Calculated properties

Within binary-encounter-Bethe (BEB) theory on G0W0 levels//ωB97X-D3(BJ), gaseous BiF2 (name: bismuth difluoride) (remark: not checked against measurements) is found to have an electron kinetic energy at the ionisation cross-section peak (E$_{peak}$) of 86 eV.
the reaction Rh(C2H4)2(acac)* + O* → Rh(C2H4)2* + CH3C(O)2CHC(CH3)O* on Rh(111) precovered with 7.6 O per nm² (1.57 nm² cell, acac: acetylacetonate) was studied in r²SCAN+rVV10//rev-vdW-DF2 (remark: the same calculation in rev-vdW-DF2 missed its lab check on clean surfaces' barriers; the layer has a lower arrangement that the search missed; the barrier may be too high, as the path starts above the reactants' lowest state; the layer rearranges into a higher form than its reference, and a lower one may exist; the search may have missed a lower arrangement of the layer; the barrier may be too low, as DFT didn't follow the whole path; DFT didn't follow the whole path; the slab's lower magnetic state isn't used), where its barrier height from the separately adsorbed reactants equals 1.54 eV.